Crystal	Case	Theory	Remark	Result
activated complex in the gas-phase protolytic reaction between Pt(OH)F5 and H2O that yields Pt(OH)2F4 and HF	triplet channel, reaction step 1 of 2	ωB97X-D3(BJ)	-	H-F bond distance (bond that forms during the reaction) 0.95 angstrom; Mayer bond order for the hydrogen–fluorine bond established in the course of the reaction 0.88
the reactant complex of the gas-phase protolysis TaCl2F3 + HCl → TaCl3F2 + HF	singlet	ωB97X-D3(BJ)	-	H-F bond distance (bond that forms during the reaction) 2.48 angstrom; Mayer bond order for the hydrogen–fluorine bond established in the course of the reaction 0.00
product complex (PC) for WH3(O)F + H2 → WH4(O) + HF (protolysis, gas phase)	singlet state	ωB97X-D3(BJ)	-	H-F bond distance (bond that forms during the reaction) 0.94 angstrom; Mayer bond order for the hydrogen–fluorine bond established in the course of the reaction 0.91
proton-transfer transition state of the gas-phase ligand exchange RhF6 + CH3CH(CH3)OH → Rh(CH3CH(CH3)O)F5 + HF	reaction path with spin multiplicity 2	ωB97X-D3(BJ)	spin-contaminated	r(H–F) for the bond being formed 0.94 angstrom; Mayer's bond order for the nascent hydrogen-fluorine bond 0.91
pre-reaction complex of the gas-phase silylation RuF5 + SiH2Cl2 → Ru(SiHCl2)F4 + HF	spin quartet	ωB97X-D3(BJ)	-	H-F bond distance (bond that forms during the reaction) 2.61 angstrom; Mayer bond order for the hydrogen–fluorine bond established in the course of the reaction 0.00
the transition state of the gas-phase protolysis PtF6 + HCOOH → Pt(HCOO)F5 + HF	triplet path	ωB97X-D3(BJ)	-	r(H–F) for the bond being formed 0.94 angstrom; Mayer's bond order for the nascent hydrogen-fluorine bond 0.92
the transition state of the gas-phase protolysis TaClF4 + HCl → TaCl2F3 + HF	singlet path	ωB97X-D3(BJ)	-	r(H–F) for the bond being formed 1.19 angstrom; Mayer's bond order for the nascent hydrogen-fluorine bond 0.39
activated complex in the gas-phase protolytic reaction between RhF6 and H2O2 that yields Rh(OOH)F5 and HF	reaction path with spin multiplicity 2	ωB97X-D3(BJ)	-	r(H–F) for the bond being formed 0.94 angstrom; Mayer's bond order for the nascent hydrogen-fluorine bond 0.90
activated complex in the gas-phase protolytic reaction between PtF6 and N2H4 that yields Pt(NH2NH)F5 and HF	triplet pathway	ωB97X-D3(BJ)	-	r(H–F) for the bond being formed 0.97 angstrom; Mayer's bond order for the nascent hydrogen-fluorine bond 0.83